DFT results

Formula; Space group; System; Theory; Remark; Substitution energy [eV]
GaAlP2; Pmc21, No. 26; Ge atom occupying a P lattice site (site 1 of 2), 1 in 16; PBEsol+D3; doubtful: it includes the strain energy of another functional's geometry; 2.03
VW2NbS8; Pmm2; P substituting for S (site 3 of 4), 1 in 16; MACE-MPA-0 (machine-learned potential); doubtful: it includes the strain energy of another functional's geometry; 1.33
La2TiMoN4; P-6m2, No. 187; S atom occupying a N lattice site (next to 3 La, 1 N and 3 Ti), 1 in 16; PET-MAD-S 1.6 (machine-learned potential); -; 0.64
zinc-blende GaSb; F-43m; S substituting for Sb, 1 in 16; PBE+D3(BJ); doubtful: it includes the strain energy of another functional's geometry; -0.26
In3GaSe3S; P3m1, No. 156; Ge atom occupying an In lattice site (site 2 of 3), 1 in 12; PBE+D3(BJ); -; 1.21
ZrTa2C3; P-3m1; B substituting for C (site 2 of 4), 1 in 18; DFT (PBEsol); -; 0.55
TlInP2; Cm; Si substituting for In, under -2% of biaxial strain in the (11-20) plane ({110} on the underlying cubic axes), 1 in 9; r2SCAN meta-GGA; -; 1.12
Sn4SSe7; Pm, No. 6; I atom occupying a Se lattice site (site 4 of 7), 1 in 14; r2SCAN+rVV10; doubtful: it includes the strain energy of another functional's geometry; 0.04
Y3Ti3Al2C2; Cmm2, No. 35; Zn atom occupying an Al lattice site (12-fold site), 1 in 6; r2SCAN meta-GGA; -; 0.54
Co2Ni3Si10; C2/m; Pt substituting for Ni (site 2 of 2), 1 in 6; DFT (PBE); -; -0.05
Zr3NbN4; Cmmm; F substituting for N (next to 1 Nb and 5 Zr), 1 in 16; PET-MAD-S 1.6 (machine-learned potential); -; -0.02
La3YO6; P3m1, No. 156; Cl atom occupying an O lattice site (site 3 of 6), 1 in 18; DFT-LDA; doubtful; 3.48
RuAl2; I4/mmm, No. 139; Fe atom occupying a Ru lattice site, under -0.5% of biaxial strain in the (001) plane, 1 in 9; DFT (PBEsol); -; 0.90
hP12-tungsten diboride; -; P atom occupying a B lattice site (site 2 of 3), 1 in 32; r2SCAN meta-GGA; doubtful: it includes the strain energy of another functional's geometry; 4.78
AlBN2; P3m1, No. 156; Zn atom occupying an Al lattice site, 1 in 9; WC; doubtful: it includes the strain energy of another functional's geometry; 4.14
L12 YPt3; Pm-3m; Ni substituting for Pt, 1 in 24; r2SCAN meta-GGA; doubtful: it includes the strain energy of another functional's geometry; 1.01